BaAgBi<sub>2</sub> (space group P4/nmm) by r2SCAN+rVV10 → avg. Bader vol. (Ba) 28.1 Å3, avg. Bader vol. (Ag) 22.4 Å3, avg. Bader vol. (Bi) 38.8 Å3
Ce<sub>5</sub>Fe<sub>2</sub>B<sub>6</sub> (space group R-3m) by r2SCAN meta-GGA → avg. Bader vol. (Ce) 25.0 Å3, avg. Bader vol. (Fe) 14.4 Å3, avg. Bader vol. (B) 8.1 Å3
La<sub>3</sub>Ir<sub>2</sub>B<sub>2</sub>N<sub>3</sub> (space group I4/mmm) by r2SCAN meta-GGA → avg. Bader vol. (La) 19.5 Å3, avg. Bader vol. (Ir) 17.5 Å3, avg. Bader vol. (B) 4.9 Å3, avg. Bader vol. (N) 15.9 Å3
BaCaCr<sub>2</sub>O<sub>8</sub> (space group P-3m1) by r2SCAN meta-GGA → avg. Bader vol. (Ba) 24.3 Å3, avg. Bader vol. (Ca) 12.4 Å3, avg. Bader vol. (Cr) 7.2 Å3, avg. Bader vol. (O) 17.9 Å3
AlTa4Te6Se2 (space group Imm2) by r2SCAN+rVV10 → avg. Bader vol. (Al) 8.3 Å3, avg. Bader vol. (Ta) 15.7 Å3, avg. Bader vol. (Te) 34.7 Å3, avg. Bader vol. (Se) 28.0 Å3
Ca<sub>3</sub>Zn<sub>2</sub>P<sub>4</sub> (space group C2/m) by r2SCAN meta-GGA → avg. Bader vol. (Ca) 13.5 Å3, avg. Bader vol. (Zn) 14.2 Å3, avg. Bader vol. (P) 28.4 Å3
Sc<sub>5</sub>Pd<sub>2</sub>Pt<sub>5</sub> (space group C2/m) by r2SCAN meta-GGA → avg. Bader vol. (Sc) 10.0 Å3, avg. Bader vol. (Pd) 20.3 Å3, avg. Bader vol. (Pt) 23.4 Å3
Nb<sub>3</sub>RhN (space group Cmcm) by r2SCAN meta-GGA → avg. Bader vol. (Nb) 14.2 Å3, avg. Bader vol. (Rh) 20.6 Å3, avg. Bader vol. (N) 10.0 Å3
LiAc<sub>2</sub>MoO<sub>6</sub> (space group P2<sub>1</sub>/c) by r2SCAN+U → avg. Bader vol. (Li) 3.0 Å3, avg. Bader vol. (Ac) 20.3 Å3, avg. Bader vol. (Mo) 8.9 Å3, avg. Bader vol. (O) 13.1 Å3
Sc6Pb5 (space group Ibam) by r2SCAN meta-GGA → avg. Bader vol. (Sc) 13.4 Å3, avg. Bader vol. (Pb) 38.0 Å3
K2AgFeF6 (space group Fm-3m) by r2SCAN+U → avg. Bader vol. (K) 20.5 Å3, avg. Bader vol. (Ag) 17.9 Å3, avg. Bader vol. (Fe) 7.1 Å3, avg. Bader vol. (F) 15.3 Å3
MgNbIrZn (space group F-43m) by r2SCAN meta-GGA → avg. Bader vol. (Mg) 5.1 Å3, avg. Bader vol. (Nb) 14.6 Å3, avg. Bader vol. (Ir) 27.2 Å3, avg. Bader vol. (Zn) 15.6 Å3
C<sub>14</sub>H<sub>10</sub>ClN<sub>3</sub>O<sub>3</sub>S (space group P-1) by r2SCAN+rVV10 → avg. Bader vol. (C) 9.9 Å3, avg. Bader vol. (H) 5.5 Å3, avg. Bader vol. (O) 16.4 Å3, avg. Bader vol. (N) 11.4 Å3, avg. Bader vol. (S) 29.9 Å3, avg. Bader vol. (Cl) 29.6 Å3
Rb<sub>2</sub>LiMnBr<sub>5</sub> (space group Cmc2<sub>1</sub>) by r2SCAN+U+rVV10 → avg. Bader vol. (Rb) 27.8 Å3, avg. Bader vol. (Li) 3.8 Å3, avg. Bader vol. (Mn) 12.9 Å3, avg. Bader vol. (Br) 40.6 Å3
Y<sub>2</sub>Ni<sub>3</sub>Si<sub>5</sub> (space group Ibam) by r2SCAN meta-GGA → avg. Bader vol. (Y) 14.2 Å3, avg. Bader vol. (Ni) 14.5 Å3, avg. Bader vol. (Si) 15.4 Å3
Mg<sub>5</sub>CrSe<sub>6</sub> (space group C2/m) by r2SCAN meta-GGA → avg. Bader vol. (Mg) 6.1 Å3, avg. Bader vol. (Cr) 12.5 Å3, avg. Bader vol. (Se) 33.5 Å3
trigonal La1 Ni2 Sb2 Sr1 (space group P-3m1) by r2SCAN meta-GGA → avg. Bader vol. (Sr) 20.0 Å3, avg. Bader vol. (La) 22.6 Å3, avg. Bader vol. (Ni) 19.5 Å3, avg. Bader vol. (Sb) 33.1 Å3
NaHoS2 (space group R-3m) by r2SCAN meta-GGA → avg. Bader vol. (Na) 9.3 Å3, avg. Bader vol. (Ho) 15.1 Å3, avg. Bader vol. (S) 32.5 Å3
Rb3ThCl7 (space group Cm) by r2SCAN+rVV10 → avg. Bader vol. (Rb) 28.3 Å3, avg. Bader vol. (Th) 19.8 Å3, avg. Bader vol. (Cl) 34.5 Å3
Pd5Cu5Au2 (space group C2/m) by r2SCAN meta-GGA → avg. Bader vol. (Pd) 15.4 Å3, avg. Bader vol. (Cu) 11.2 Å3, avg. Bader vol. (Au) 17.6 Å3
HfIrCu<sub>4</sub> (space group F-43m) by r2SCAN meta-GGA → avg. Bader vol. (Hf) 12.5 Å3, avg. Bader vol. (Ir) 20.4 Å3, avg. Bader vol. (Cu) 11.4 Å3
Mg<sub>2</sub>Au<sub>4</sub>ZnAl (space group R-3m) by r2SCAN meta-GGA → avg. Bader vol. (Mg) 5.4 Å3, avg. Bader vol. (Au) 25.2 Å3, avg. Bader vol. (Zn) 12.9 Å3, avg. Bader vol. (Al) 7.9 Å3
Ba<sub>3</sub>Ag<sub>2</sub>Zn<sub>9</sub> (space group Immm) by r2SCAN meta-GGA → avg. Bader vol. (Ba) 29.2 Å3, avg. Bader vol. (Ag) 24.5 Å3, avg. Bader vol. (Zn) 21.0 Å3
CrNb<sub>4</sub>S<sub>8</sub> (space group P6<sub>3</sub>/mmc) by r2SCAN meta-GGA → avg. Bader vol. (Cr) 9.8 Å3, avg. Bader vol. (Nb) 13.1 Å3, avg. Bader vol. (S) 21.5 Å3